Calculated properties

We ran DFT-HSE06 on MgGaAlSeS2Te (P1) (-1.6% biaxial strain in the (001) plane) and found that its volume is 25.3 Å³/atom. We ran DFT-PBEsol on MgTaRu2 (Fm-3m) and found that its volume is 14.9 Å³/atom. We ran DFT-HSE06 on Ti3Ir2NiInAl2 (Amm2) and found that its volume is 15.2 Å³/atom. When BaAuInGa2 (Imm2) is calculated with DFT-r2SCAN, the volume is 24.3 Å³/atom.